## KCs2OI in P4/mmm
PBEsol+D4 results
remark: doubtful: the cell and its end members may not have kept one structure
excess enthalpy over a mechanical mixture of Pm-3m K3OI and Pm-3m Cs3OI: 10.72 meV/atom